First-principles data

the Bethe-Salpeter equation (on r2SCAN's bands, from G0W0's gap) gives GaAl(H₂S)BrCl₅·H₂O (#1) (gap: G0W0) a calculated photon energy of the first bright exciton (counted from G0W0's gap) of 5.42 eV.
the Bethe-Salpeter equation (on r2SCAN's bands, from G0W0's gap) predicts that TiMgDy₂O₆ (#14) (gap: G0W0) (remark: 4f levels left out) has a calculated photon energy of the first bright exciton (counted from G0W0's gap) of 4.83 eV.
the Bethe-Salpeter equation (on r2SCAN's bands, from G0W0's gap) gives Ti(TeO3)2 (P21/c) (gap: G0W0) a calculated photon energy of the first bright exciton (counted from G0W0's gap) of 4.22 eV.
the Bethe-Salpeter equation (on r2SCAN's bands, from G0W0's gap) predicts that BiLiO₂ (#14) (gap: G0W0) has a calculated photon energy of the first bright exciton (counted from G0W0's gap) of 3.60 eV.
the Bethe-Salpeter equation (on r2SCAN's bands, from G0W0's gap) gives monoclinic GaAlO3 (C2/m) (gap: G0W0) a calculated photon energy of the first bright exciton (counted from G0W0's gap) of 5.91 eV.
the Bethe-Salpeter equation (on r2SCAN's bands, from G0W0's gap) predicts that ZnRbCl₃ (#63) (gap: G0W0) has a calculated photon energy of the first bright exciton (counted from G0W0's gap) of 6.28 eV.
the Bethe-Salpeter equation (on r2SCAN's bands, from G0W0's gap) predicts that SiO(SeO3) (Pnma) (gap: G0W0) has a calculated photon energy of the first bright exciton (counted from G0W0's gap) of 5.26 eV.
the Bethe-Salpeter equation (on r2SCAN's bands, from G0W0's gap) predicts that SiB₂C₄SOClF₂₇ (#1) (gap: G0W0) has a calculated photon energy of the first bright exciton (counted from G0W0's gap) of 5.33 eV.
the Bethe-Salpeter equation (on r2SCAN's bands, from G0W0's gap) predicts that TlNa₃F₆ (#159) (gap: G0W0) has a calculated photon energy of the first bright exciton (counted from G0W0's gap) of 5.60 eV.